{"compound": "LaAg2TeO6", "space_group": "P21/c", "method": "r²SCAN", "electric field gradient (EFG) Vzz at silver nuclei [×10²¹ V/m²]": -2.41, "EFG asymmetry (Ag)": 0.87, "electric field gradient (EFG) Vzz at lanthanum nuclei [×10²¹ V/m²]": 16.9, "EFG asymmetry (La)": 0.98, "abs(CQ) for La [MHz]": 84.4, "La NQR frequency ν_NQR (highest line) [MHz]": 16.2}
{"compound": "U3CdRb4O12", "space_group": "No. 229", "method": "r²SCAN", "EFG asymmetry (U)": 0.00}